Calculations on a Se substitutional on Te (Se$_{Te}$) in InTe (indium monotelluride) (I4/mcm, no. 140) (doped at 1 in 16, biaxially strained by +1% in the (001) plane) with PBE (remark: doubtful: it includes the strain energy of another functional's geometry) yield a substitutional energy of -0.36 eV. With PET-MAD-S 1.6 (machine-learned potential), we obtain for a S substitutional on Ge (S$_{Ge}$) (next to 1 Ge and 3 Sn) in SnSi$_{2}$Ge$_{3}$ (P3m1, no. 156) (1-in-12 replacement) a substitutional energy of 0.39 eV. With LDA, we obtain for P substituting for S in Ti2SeS (Pmm2) (under +1.2% of biaxial strain in the (010) plane ({11-20} on the underlying hexagonal axes), 1 in 8) a substitutional energy of 1.06 eV. Calculations on Ga substituting for Mg in Mg2Mn3AlSe8 (R-3m) (1 in 4) with PBEsol yield a substitutional energy of 1.17 eV. With PBE, we obtain for S substituting for N in Ti3CN2 (P-3m1) (1 in 8) a substitutional energy of 2.44 eV. Calculations on a Hg substitutional on Al (Hg$_{Al}$) (next to 8 Al and 4 Ga) in ordered Ga$_{0.25}$Al$_{0.75}$ (Cmmm, no. 65) (1-in-24 replacement) with PBEsol yield a substitutional energy of 0.39 eV. With PET-MAD-S 1.6 (machine-learned potential), we obtain for a Sb substitutional on Te (Sb$_{Te}$) in Hf$_{2}$SSe$_{2}$Te (P3m1, no. 156) (1-in-4 replacement) (remark: doubtful: it includes the strain energy of another functional's geometry) a substitutional energy of 1.53 eV. Calculations on Cl substituting for Se (next to 3 Nb) in NbWSe4 (P-6m2) (1 in 16) with rVV10 yield a substitutional energy of -1.27 eV. Calculations on a Mn substitutional on Ni (Mn$_{Ni}$) in NiTi$_{2}$ (Fm$\bar{3}$m, no. 225) (1-in-8 replacement) with PET-OMat-S (machine-learned potential) yield a substitutional energy of 0.01 eV. Calculations on Br substituting for S (next to 3 Ti) in TiSnS4 (P-3m1) (under -1.2% of biaxial strain in the (0001) plane, 1 in 16) with PET-OMat-S+D3(BJ) (machine-learned potential) yield a substitutional energy of -0.38 eV. With SCAN, we obtain for a Cl substitutional on O (Cl$_{O}$) in rock-salt cadmium(II) oxide (1-in-16 replacement) (remark: doubtful: it includes the strain energy of another functional's geometry) a substitutional energy of 1.87 eV. With PET-OMat-S (machine-learned potential), we obtain for a P substitutional on C (P$_{C}$) in ordered Hf$_{0.5}$Zr$_{0.5}$C (R$\bar{3}$m, no. 166) (1-in-14 replacement) a substitutional energy of 0.16 eV. Calculations on S substituting for Cl in KZn2BO3Cl2 (R32) (1 in 8) with PBE (remark: doubtful: it includes the strain energy of another functional's geometry) yield a substitutional energy of 3.06 eV. Calculations on an Al substitutional on Ge (Al$_{Ge}$) in Ti$_{3}$VSi$_{2}$Ge$_{2}$ (Pmmm, no. 47) (1-in-8 replacement) with r²SCAN yield a substitutional energy of -0.05 eV. With PBE, we obtain for a S substitutional on P (S$_{P}$) (next to 1 Al and 3 B) in Al$_{3}$B$_{2}$P$_{5}$ (Cm, no. 8) (1-in-15 replacement) a substitutional energy of 0.59 eV. With PBE, we obtain for a Sn substitutional on Nb (Sn$_{Nb}$) in ordered Ta$_{0.5}$Nb$_{0.5}$C (Pmma, no. 51) (1-in-8 replacement) (remark: doubtful: it includes the strain energy of another functional's geometry) a substitutional energy of 5.99 eV. With r²SCAN, we obtain for N substituting for O (6-fold site) in RbNaH2O2 (Pm) (1 in 12) (remark: doubtful: it includes the strain energy of another functional's geometry) a substitutional energy of 4.71 eV. Calculations on a S substitutional on As (S$_{As}$) in Ga$_{3}$BAs$_{4}$ (P$\bar{4}$3m, no. 215) (1-in-16 replacement) with PET-OMat-S (machine-learned potential) yield a substitutional energy of 0.02 eV. With PET-OMAD-S (machine-learned potential), we obtain for a Si substitutional on Ga (Si$_{Ga}$) (site 3 of 3) in Ga$_{3}$AlAs$_{3}$Sb (P3m1, no. 156) (1-in-12 replacement) a substitutional energy of 0.89 eV. Calculations on a Sc substitutional on W (Sc$_{W}$) in ordered W$_{0.5}$Mo$_{0.5}$Te$_{2}$ (P$\bar{6}$m2, no. 187) (doped at 1 in 4, biaxially strained by -1.6% in the (0001) plane) with PET-MAD-S 1.6 (machine-learned potential) (remark: doubtful: it includes the strain energy of another functional's geometry) yield a substitutional energy of -1.73 eV. Calculations on a Sr substitutional on Ba (Sr$_{Ba}$) in BaPbZr$_{2}$O$_{6}$ (Pmm2, no. 25) (1-in-4 replacement) with SevenNet-0 (machine-learned potential) yield a substitutional energy of 0.15 eV. With PBEsol, we obtain for a Sc substitutional on Zr (Sc$_{Zr}$) in ZrNi$_{4}$Zn (F$\bar{4}$3m, no. 216) (1-in-4 replacement) a substitutional energy of 0.07 eV. With PBE, we obtain for a F substitutional on O (F$_{O}$) (next to 4 Zn) in MgCdZn$_{2}$O$_{4}$ (P3m1, no. 156) (1-in-16 replacement) a substitutional energy of -0.32 eV. With r²SCAN, we obtain for an In substitutional on Sn (In$_{Sn}$) (site 1 of 2) in a sheet of TaSn$_{3}$Se$_{8}$ (1-in-6 replacement) a substitutional energy of -0.51 eV.